1. SiO2 with an underlying Si3N4 layer, N atom (bonded to 3 Si at 1.70 to 1.71 Å; 3.3 Å from the defect's centre; 5.6 Å into the amorphous Si3N4 from the other interface) at a Si dangling bond (backed by three N) (charge -1; 6.9 Å into the amorphous Si3N4 from the interface) in a stack: hybrid DFT (HSE06) (remark: one small model of the interface) IAO atomic charge of nitrogen in the electronic ground state -1.09 e